Crystal & Space group & Case & Theory & Remark & Result \\
\hline
B32 LiAl & - & (110) slab, t$_{film}$ = 15.7 Å & DFT (PBE) & - & mean distance to the nearest neighbour 2.730 Å; distance between the film's outermost nuclei 13.88 Å; shortest distance between two atoms 2.665 Å \\
TaNbV$_2$O$_{10}$ & Pm & - & rSCAN & doubtful: it includes the strain energy of another functional's geometry & energy of mixing from TaVO5 and NbVO5 in the P2/m structure 0.008 meV/atom \\
Cu$_3$MgCd$_2$P$_4$ & P-42m & - & DFT (PBEsol) & doubtful: the cell and its end members may not have kept one structure & energy of mixing from Cu3Cd3P4 and Cu3Mg3P4 in the P-43m structure 3.153 meV/atom \\
Si$_2$COS & Cc & - & LAK & - & calculated band gap 3.26 eV \\
BiSb$_5$Te$_9$ & Cm & 2D form, number of layers: 1 & r2SCAN+D3(BJ) & - & electron affinity 4.21 eV \\
GeSi$_3$O$_8$ & Immm & (010) slab, t$_{film}$ = 9.0 Å & LAK & - & electron affinity 4.23 eV \\
W2SSe3 & Pmc21 & sheet, 2 layers & optB88-vdW & - & hole mass (harmonic mean over directions) 1.215 m_e \\
Al₄GaInAs₄Sb₂ & No. 8 & - & DFT (PBEsol) & - & mean distance from Ga to its 4 nearest neighbours 2.550 Å; mean distance from In to its 4 nearest neighbours 2.686 Å \\
In4TeSeS2 & Cm & sheet, 1 layer & PBE+D3(BJ) & doubtful & ionization potential 5.58 eV \\
GaAl4P5 & I-4 & neutral Al vacancy, 30-atom cell, from the pure elements & revPBE & doubtful: it includes the strain energy of another functional's geometry & formation energy 4.97 eV \\
LuScTi2O7 & C2 & - & DFT (PBEsol) & - & calculated widest gap near the Fermi level 3.657 eV; calculated gap between filled and empty levels 3.657 eV \\
GeSi9 & I-4 & - & r2SCAN meta-GGA & doubtful: the k-points may have missed a band edge, or a crossing of bands & calculated widest gap near the Fermi level 0.790 eV; calculated gap between filled and empty levels 0.790 eV \\
WSSe & P-3m1 & - & optB88-vdW & doubtful: it includes the strain energy of another functional's geometry & formation energy -0.75 eV per atom \\
GeSi$_5$N$_8$ & I-4 & neutral missing N atom (next to 1 Ge and 2 Si), supercell of 28 atoms & DFT (PBEsol) & - & net spin moment of the cell 1 μB; largest spin moment on one atom 0.316 μB \\
WMoSe$_3$Te & P3m1 & Cr-for-Mo substitution, 1-in-4 replacement & SevenNet-0 (machine-learned potential) & doubtful: it includes the strain energy of another functional's geometry & substitution energy 0.82 eV \\
K$_4$ZnAs$_2$ & R-3m & (11-20) slab, t$_{film}$ = 5.7 Å & PBEsol+D3(BJ) & - & ionization potential 1.59 eV \\
Li$_2$SiO$_3$ & Cmc2$_1$ & (110) slab, t$_{film}$ = 9.3 Å & r2SCAN meta-GGA & - & electron affinity 1.05 eV \\
Ni & - & substitutional C, 1-in-27 replacement & r2SCAN meta-GGA & - & density of states within about 0.4 eV of the Fermi level 1.132 states/eV per atom; spin polarisation near the Fermi level -68.79 %; net spin moment of the cell 16.32 μB; largest spin moment on one atom 0.809 μB \\
MgZnO$_2$ & P3m1 & (11-20) slab, t$_{film}$ = 8.2 Å & DFT (PBE) & doubtful: it includes the strain energy of another functional's geometry & surface energy 1.14 J/m² \\
PtSeTe & P3m1 & neutral Pt on the Te site, relative to the pure elements, supercell of 27 atoms & rev-vdW-DF2 & - & formation energy 0.91 eV \\
ZrGeO$_4$ & C2/m & (100) slab, t$_{film}$ = 11.2 Å & rigid-ion Morse (force field) & - & surface energy 1.17 J/m² \\
half-Heusler ScNiSb & - & (110) slab, t$_{film}$ = 10.7 Å & DFT (PBEsol) & - & mean distance to the nearest neighbour 2.536 Å; distance between the film's outermost nuclei 8.781 Å; shortest distance between two atoms 2.411 Å \\
Ru$_2$GeSi & P2$_1$ & (001) slab, t$_{film}$ = 4.8 Å & PET-MAD-S 1.6 (machine-learned potential) & - & surface energy 2.27 J/m² \\
Th$_2$Ag & I4/mcm & (101) slab, t$_{film}$ = 9.1 Å & r2SCAN meta-GGA & - & mean distance to the nearest neighbour 3.082 Å; distance between the film's outermost nuclei 7.312 Å; shortest distance between two atoms 2.831 Å \\